DFT results

compound; symmetry; method; magnetic moment per atom [μB/atom]
monoclinic BiVSe₄; C2/m; DFT-LDA; 0.1
Co3AgCu2; P3m1; DFT-LDA; 0.8
tetragonal MnFe₂Ga; P4/mmm; optB86b-vdW+SOC; 1.5
orthorhombic BaCo₂Si; Pmmn; WC; 0.6